Simulation summary

[r2SCAN meta-GGA] Hf4IrPd (space group P4/mcc): small-sphere absorption in water over the 400–700 nm range = 17 μm²/μm³, small-sphere absorption in water over the 700–1350 nm range = 4.3 μm²/μm³